Mn$_2$N (P6$_3$/mmc), +1.2% biaxial strain parallel to (0001); HSE12s; calculated band gap 0.00 eV
Cu3TaS2Te2 (Cmm2); DFT (LDA); calculated band gap 1.20 eV